Simulation summary

PET-MAD-S 1.6+D3(BJ) (machine-learned potential) gives 4H-SnS2 (P63mc) (+1% biaxial strain in the (0001) plane) a strain energy of 2.329 meV atom⁻¹ and an average in-plane stress (tensile positive) of 1.603 GPa.
SevenNet-0+D3(BJ) (machine-learned potential) predicts that In2Ga2S3Se (R3m) (+2% biaxial strain in the (0001) plane) has a strain energy of 6.493 meV atom⁻¹ and an average in-plane stress (tensile positive) of 2.002 GPa.
DFT (PBEsol) gives In3Al2P2As3 (R3m) (+0.5% biaxial strain in the (0001) plane) a strain energy of 0.529 meV atom⁻¹ and an average in-plane stress (tensile positive) of 0.677 GPa.
PET-OMat-S (machine-learned potential) predicts that WRuCoNi (Pmmm) (under biaxial strain of +2% in the (001) plane) has a strain energy of 12.89 meV atom⁻¹ and an average in-plane stress (tensile positive) of 7.818 GPa.
WC gives rocksalt magnesium selenide (Fm3̄m) (under biaxial strain of -3% in the (001) plane) a strain energy of 18.54 meV atom⁻¹ and an average in-plane stress (tensile positive) of -5.194 GPa.
DFT (PBEsol) predicts that HfPtSi (F4̄3m) (-2% [001] uniaxial strain) has a strain energy of 3.663 meV atom⁻¹ and an applied uniaxial stress (σ > 0 for tension) of -3.033 GPa.
DFT (r2SCAN) gives Ag₂ZnPbS₄ (I4̄) (under biaxial strain of -1.5% in the (001) plane) a strain energy of 1.597 meV atom⁻¹ and an average in-plane stress (tensile positive) of -0.733 GPa.
GFN1-xTB (tight binding) gives 3R-MoSe2 (R3m) (+2.4% biaxial strain in the (0001) plane, other dimensions held) (remark: doubtful: it relaxed to a cell whose proportions differ from the given one's by over 8%) a strain energy of 11.25 meV atom⁻¹ and an average in-plane stress (tensile positive) of 3.542 GPa.